Computed values

interfacial Pd in the Cu(111)/Ti-TiN(111) coincidence interface (Ti-terminated TiN), ground-state solute site, one solute per 0.66 nm² of interface, lattice-matched at 4:3 surface cells with a 30° twist, TiN strained by -2.4% and -2.4%
functional: r²SCAN
remark: an idealized interface, with no sites tried inside the TiN
shortest Pd-Ti distance from the solute: 2.43 Å
shortest Pd-Cu distance from the solute: 2.48 Å
Bader charge of the Pd solute: -0.74 e
Hirshfeld-partitioned magnetic moment of solute Pd: 0.00 Bohr magnetons
Voronoi volume of the Pd solute: 13.1 Å^3